Calculations on WTa$_4$N$_5$ (No. 187) (-2% uniaxial strain along [0001]) with DFT-r2SCAN yield a calculated E$_{gap}$ of 0.00 eV.

With WC, we obtain for YGd (No. 166) (remark: not the ground state) a calculated E$_{gap}$ of 0.00 eV.